Q: What does PBEsol give for Ti<sub>2</sub>Ni<sub>2</sub>SiGe [P-4m2, #115]?
A: The energy of mixing from TiNiSi and TiNiGe in the F-43m structure is -0.215 meV/atom.